Simulation summary

wurtzite AlN (P63mc), Li on Al's site next to Y on Al's site, charge -1, spin 1/2, about Cs symmetry, nucleus: N with 4 Al at 1.89 to 1.91 Å, 2.95 Å from the atom with the most spin, mean of 2 alike; r²SCAN on HSE06 geometries; C_Q(¹⁴N) -0.16 MHz; Voronoi spin population of the atom 0.031 electrons
diffusion of the pair of substitutional W and a vacancy on Si sites along the (011) twin boundary in MnP-type NiSi; RPBE (remark: not checked against measurements; a path might leave an antisite behind); migration energy barrier in the [100] direction 1.60 eV; migration energy barrier in the [01-1] direction 1.60 eV; migration barrier along the easiest direction, referenced to bulk 0.44 eV; migration barrier in the easiest direction minus the bulk's, plus the segregation energy -0.15 eV
monoclinic P21/c HfO2 co-doped with Y (6.25%) and Ta (6.25%) on the cation sublattice, polar-phase (001) in-plane lattice, ε_∥ = -2%, this phase in its lowest-energy epitaxial orientation, single quasirandom Hf28Y2Ta2O64 supercell; HSE06 on r²SCAN+rVV10 geometries (remark: not checked against measurements); total energy difference with respect to the Pca2_1 ferroelectric film -48.7 meV per formula unit
reaction Cu(hfac)(vtms)* → Cu(CF3C(O)CC(CF3)O)(vtms)* + H* on Al/Cu-terminated θ-CuAl2(101), hfac: hexafluoroacetylacetonate, vtms: vinyltrimethylsilane, SiC5H12; rev-vdW-DF2 (remark: a much lower path may exist); d_TS(C-H), breaking bond 1.48 Å; modulus of the imaginary harmonic frequency of the transition structure on a rigid slab 896 cm-1; net adsorbate charge at the transition state from Bader analysis -1.50 e; zero-point vibrational energy correction to the forward reaction barrier -0.17 eV
gas-phase protolysis Ru(CH2CHCH2)2(cod) + HI → Ru(CH2CHCH2)(cod)I + CH3CHCH2, cod: 1,5-cyclooctadiene; ωB97M-V//ωB97X-D3(BJ) (remark: this method missed its lab check on activation energies); relative enthalpy ΔH of the singlet TS in step 2 of 2 at 298 K (separated reactants as zero) 28.3 kJ/mol
an N vacancy near the interface of h-BN on monolayer WSe2, 1.9 Å into the h-BN from interface 1, at a site bonded to 3 B; TASK (remark: one site in one model; shallow levels aren't counted; includes a wider rearrangement of the stack); stable charge state across the band gap of monolayer WSe2 1 e
RuCl2(CO)3* → RuCl2(CO)2* + CO* on NH-precovered Ru(0001) (7.9 NH/nm²), simulation cell of 1.02 nm² in the surface plane; harmonic transition-state theory on RPBE//rev-vdW-DF2 (remark: the barrier may be too high, as the path starts above the reactants' lowest state; the layer rearranges into a higher form than its reference, and a lower one may exist; may be too fast, as any rise to the separated fragments isn't counted); log10 of the reactive sticking coefficient at 300 °C, neglecting site blocking by the layer -6.9
Al-terminated NiAl(100) slab with Ru substituted at one Al site 2.9 Å below the surface; rev-vdW-DF2 (remark: this method missed its lab check on pure metals); solute segregation energy (zero at the corresponding site 5.7 Å deep, negative where this site is more stable) -0.71 eV
free-standing α-PbO2-type (Pbcn) GeO2(001) slab with 6 cation layers, 4.3 × 5.3 × 4.8 Å cell setting, 2×1 lateral supercell, uptake of 5 H2O per 46 Å² of each surface; r²SCAN+rVV10 (remark: not checked against measurements); ECN of cation layer 1 from each surface, averaged over the two sides 6.0; ECN of cation layer 2 from each surface, averaged over the two sides 6.0; ECN of cation layer 3 from each surface, averaged over the two sides 6.0
amorphous ZrO2 on an amorphous Al2O3 substrate, O atom (bonded to 3 Al at 1.75 to 1.87 Å; 3.7 Å from the defect's centre; 1.7 Å into the amorphous Al2O3 from the interface) at an O vacancy (charge 0; 3.0 Å into the amorphous Al2O3 from the interface) in a stack; HSE06 ΔSCF (remark: atoms' shifts narrowly missed their lab check; one small model of the interface); XPS binding-energy shift of O 1s from the same atom's defect-free value -0.05 eV
vacant O site in amorphous Sn–Zn oxide (Sn:Zn = 1:1), E_F at the CBM, referenced to ½O2; DD-PBE0 (remark: a learned potential made the glass; not checked against measurements); standard deviation of the defect formation energy across sites (q = +2) 0.71 eV
HfO4Si (I41/amd), Ti–H defect pair (Ti_{Hf}–H_{i}), charge 0, spin 1/2, about C1 symmetry, nucleus: O with 1 H at 0.98 Å, 1 Si at 1.69 Å, 1 Ti at 2.28 Å and 1 Hf at 2.44 Å, 2.28 Å from the atom with the most spin; HSE06 hybrid DFT; a_iso(¹⁷O) 2.98 MHz; uniaxial hyperfine constant b of the oxygen-17 nucleus (A∥ = a + 2b) -0.58 MHz; ¹⁷O quadrupole coupling constant -5.99 MHz; asymmetry parameter η 0.76; Voronoi spin population of the atom 0.006 electrons; integrated p spin density inside the atomic PAW sphere -0.002 electrons
NNb (P-6m2), interstitial O (O_{i}) diffusion, along the slowest direction, in the (001) plane; r²SCAN+rVV10 + harmonic transition-state theory on rescaled r²SCAN geometries and vibrations (remark: not checked against measurements; a lower path may have been missed; most of the impurity would be trapped at vacancies, so a measured diffusivity would be lower); log10 of the diffusion coefficient in m²/s at 100 °C -61.3; log10 of the diffusion coefficient in m²/s at 400 °C -36.5; log10 of the diffusion coefficient in m²/s at 800 °C -25.0; Arrhenius activation energy E_a of diffusion at 400 °C 4.13 eV; log₁₀ of the diffusivity prefactor in m²/s at 400 °C -5.6
O-covered Ir(100) at a coverage of 13.6 O atoms/nm², starting from the clean surface, removal of one surface atom as IrO3(g), lateral cell area of 1.18 nm²; RPBE//r²SCAN+rVV10 (remark: not checked against measurements; an upper bound); energy cost of removal at the easiest site found, with any ligands abstracted from the surface 1.91 eV
α-cristobalite SiO2(101) surface with 4.9 single silanol groups per nm², band of the antisymmetric Mo-Cl stretch of Cl bonded to Mo (one mode per cell) at the reacting site after the step O-H* + MoCl5 → O-MoCl4* + HCl, lateral cell size 1.6 nm²; DFT (PBEsol) (remark: such values missed their lab check in r2SCAN+rVV10; the product may have lower forms; less sure, as it couples to atoms that were held); harmonic frequency ω 433 cm-1
one N2 molecule on free-standing graphene with a six-atom pore (one ring); HSE06-D3(BJ) on r²SCAN+rVV10 geometries (remark: r2SCAN+rVV10 missed its lab check on the few such cases measured; a lower path may be missing; the gas bonds to the opening on its way, and may stay there; the molecule can also react with the sheet; partly strain, at r2SCAN+rVV10's lattice constant); energy at the translocation transition state relative to the isolated gas species and membrane 0.49 eV; E_a for membrane permeation (from the physisorbed state) 0.62 eV
O-vacancy defect near the SiO2–4H-SiC(11-20) interface, 3.2 Å into the amorphous SiO2 from interface 1, total charge 0, reaction: Si-Si + H2 → Si-H + H-Si; HISS (remark: one path at one site in one model; may include a change elsewhere in the stack; not checked against measurements); E_IS − E(site⁰) − E(H2, gas) 0.07 eV; relative energy of the transition state (zero: separated neutral site and H2 gas molecule) 2.86 eV; relative energy of the final state (zero: separated neutral site and H2 gas molecule) -0.28 eV
amorphous In-Zn-O with In:Zn = 1:1, O atom (bonded to 1 In and 2 Zn; 3.00 Å from the defect) at interstitial H (charge -1; as H on metal; nearest metals Zn at 1.6 Å, In at 2.0 Å, Zn at 2.4 Å, Zn at 2.7 Å and Zn at 3.1 Å); r2SCAN meta-GGA (remark: not checked against measurements; a learned potential made the glass; usually not the lowest form at this charge; includes a lasting rearrangement of the glass; without the cell's charged background, about 0.2 eV higher per unit of positive charge; with the core hole its sign may differ); initial-state O 1s core-level binding energy shift relative to the O average in the defect-free film -0.45 eV; initial-state O 1s core-level binding energy shift relative to the same atom in the defect-free structure 0.02 eV
ZnO (P63mc) at a doping level of 2.6×10²¹ cm⁻³ (6.25% substitution of Zn by Ge), periodic charge-neutral dopants, lattice of the undoped crystal from r2SCAN, site point group m, no spin-orbit coupling; r2SCAN meta-GGA (remark: not checked against measurements); v_doped/v_undoped (conduction band velocity, supercell folding corrected, at the filling level for one electron per dopant) 0.87; spectral weight of the unfolded conduction band at the level corresponding to one electron per dopant 67 %; Ge-derived fraction of the conduction band (CB) at the nominal Fermi level for one electron per impurity 5.8 %; fraction of the conduction band on the replaced host atom prior to doping, at the filling level for one electron per dopant 2.6 %
the reaction Ti(C6H6)2(g) + 2 SiH2I2(g) → TiSi2(s) + C6H6(g) + 3 C2H2(g) + 2 H2(g) + 4 I(g); optB88-vdW//rev-vdW-DF2 (remark: this method missed its lab check, putting depositions too far uphill); reaction energy (electronic) 12.40 eV; ΔG_rxn (200 °C, each gas at 1 bar) 7.90 eV; ΔG_rxn (300 °C, each gas at 1 bar) 7.02 eV; ΔG_rxn (400 °C, each gas at 1 bar) 6.14 eV
the gas-phase ion-pair formation e⁻ + TiCl3(OAc) → TiCl2(OAc)⁺ + Cl⁻ + e⁻; CCSD(T)//ωB97X-D3(BJ) (remark: not checked against measurements; some of this molecule's thresholds have a large triples correction); 0 K thermochemical threshold energy 7.70 eV
amorphous indium gallium zinc oxide with an atomic ratio of In:Ga:Zn = 4:2:3, O atom (bonded to 1 In, 1 Ga and 1 Zn; 2.93 Å from the defect) at an O vacancy with one H 2.7 Å away (charge -1; as H on metal; the missing O was bonded to 1 In, 1 Ga and 1 Zn; the metals nearest to the vacant site are Zn at 1.8 Å, In at 1.8 Å, In at 2.8 Å, In at 2.9 Å and Ga at 3.1 Å); r2SCAN meta-GGA (remark: such values missed their lab check; a learned potential made the glass; metals trap two of the electrons, and in HSE06 such forms are almost never as stable as charge +1); oxygen-17 quadrupolar coupling C_Q 5.94 MHz; electric field gradient asymmetry parameter 0.63
the transition state of the gas-phase ligand exchange SiH3N(CH3)2 + SnCl4 → SiH2ClN(CH3)2 + SnHCl3, singlet path; ωB97X-D3(BJ); absolute value of the imaginary frequency 163 cm-1; total Hirshfeld charge of the reactant 1 fragment 0.11 e
interstitial H in amorphous In-Al-Zn oxide (In:Al:Zn = 3:1:2), mean over sites; HISS (remark: a learned potential made the glass; not checked against measurements); thermodynamic transition level (+1/-1) below E_C (only the hydride considered at q = -1) -0.56 eV